Computed values

Ni₃GeSi₂ in Pm, +1% strain applied along the [001] axis
functional: DFT-r2SCAN
V/N: 12 Å^3/atom